Computed values

compound, symmetry, case, theory, longitudinal elastic constant normal to the plane [GPa]
LiNbO₃ (lithium niobium oxide), R3c, "(101̄1) cleavage, LiNbO3-type structure, a corrugated cut whose sides interlock by 0.60 Å, with O outermost on both sides", r²SCAN, 219